Calculated properties

[GGA-PBEsol] NbRuIrCo (Pmmm), at 6 GPa: lowest zone-center optical phonon frequency (negative if imaginary) = 152.2 1/cm